Computed values

GaLiSe2 (No. 160) by GGA-PBE => unit-cell parameter a 4.055 angstrom, lattice parameter c 20.38 angstrom, theoretical density 4.027 g cm⁻³, average nearest-neighbor distance 2.411 angstrom, shortest interatomic distance 2.316 angstrom [experiment: GaLiSe2 (Pna21): density = 4.24 g/cm³ (single crystal, calculated from X-ray cell)]
Mg, (10-11)-oriented film, about 11 Å thick, with Li for the outermost Mg by PBE+D3(BJ) => work function 3.5 eV
As3B2Ga(110) (No. 36), 5.4 Å film by PBE+D4 (remark: doubtful: it includes the strain energy of another functional's geometry) => surface energy 1.1 J/m2
LuO8ScTa2 (No. 5), neutral missing Ta atom (VTa) (site 1 of 2), 24-atom cell, from the pure elements by r2SCAN meta-GGA => formation energy 17.5 eV
ordered Sc0.25Al0.75N (No. 215) by GW (G0W0@PBE) => calculated band gap 4.4 eV
alpha-CV2(010), 5.7 Å film by GGA-PBE => electronic density of states near the Fermi level (within about 0.2 eV) 1.063 states/eV per atom
Al2CHf6N (No. 12) by GGA-PBEsol => formation enthalpy -0.8 eV/atom
L11 CuNi (No. 166) by GGA-PBEsol (remark: doubtful) => spin polarisation in the vicinity of the Fermi level -16.79 %, largest atomic spin magnetic moment 0.183 μB
NiPtSi2 (No. 31) by GGA-PBEsol (remark: doubtful: it includes the strain energy of another functional's geometry) => formation enthalpy -0.6 eV/atom
C14 CaMg2 by PBE+D3(BJ) (remark: doubtful) => electronic density of states near the Fermi level (within about 0.4 eV) 0.720 states/eV per atom
1T-Se2Ti, 2D form, 1 layer by PBE+D3(BJ) => energy of cleavage 0.6 J/m2
ordered Hf0.5Ti0.5Si2(110) (No. 22), 6.3 Å film by GGA-PBE (remark: doubtful) => work function 4.0 eV
ordered In0.5Ga0.25Al0.25Sb(11-20) (No. 160), 11.4 Å film by GGA-PBE => electron affinity (EA) 4.1 eV
ordered Ba0.5Sr0.5Al4 (No. 12), Zn replacing Al (ZnAl) (site 3 of 3), 1 in 24 by PBE+D3(BJ) => calculated energy gap between occupied and unoccupied states 0.000 eV
Ni(001), 15.8 Å film by r2SCAN meta-GGA => net spin moment 0.7 μB/atom
spinel O4Rh2Zn by GGA-PBEsol => formation enthalpy -1.0 eV/atom
ordered In0.5Al0.5Sb (No. 115) by GGA-PBEsol => unit-cell parameter a 4.481 angstrom, lattice parameter c 6.338 angstrom, theoretical density 5.027 g cm⁻³, average nearest-neighbor distance 2.716 angstrom, average distance between Al and its 4 nearest neighbours 2.687 angstrom
rutile GeO2(001) (No. 136), 4.3 Å film by DFT-LDA => electron affinity (EA) 6.3 eV
InGaAl2N4 (I-4), (100) surface, 4.6 Å film by GGA-PBEsol => surface energy 2.3 J/m2
NiPS3 (No. 12), Bi replacing S (BiS) (site 1 of 2), 1 in 18 by PBE+D3(BJ) => unit-cell parameter a 5.790 angstrom, b 10.08 angstrom, lattice parameter c 6.437 angstrom, mean shortest interatomic distance from the doping site 2.696 angstrom, change in average atomic volume 1.499 %
Al6O (No. 166) by HSE06 hybrid DFT => calculated energy gap between occupied and unoccupied states 0.000 eV
In2GaAlAs4 (Cm), (010) surface, 6.3 Å film by LAK => electron affinity (EA) 4.5 eV
O12Pb4SnTiZr2 (No. 107) by GGA-PBEsol (remark: doubtful: the cell and its end members may not have kept one structure) => ΔE_mix vs. P4mm Pb2ZrTiO6 and P4mm Pb2ZrSnO6 0.209 meV atom⁻¹
cubic SrTiO3 (Pm-3m), neutral Ti vacancy, 35-atom cell, from the pure elements by r2SCAN meta-GGA => formation energy 16.4 eV